First-principles data

yttrium hexaboride (Pm-3m) by DFT-PBEsol -> energy of formation -0.4 eV per atom
BiCe2O2 (I4/mmm) by SevenNet-0 (machine-learned potential) -> energy of formation -2.6 eV per atom
ZnBe5 (P6/mmm) by vdW-DF-cx -> energy of formation 0.1 eV per atom
Al2W3Ta3C4 (P-3m1) by LAK (remark: doubtful: it includes the strain energy of another functional's geometry) -> energy of formation -0.2 eV per atom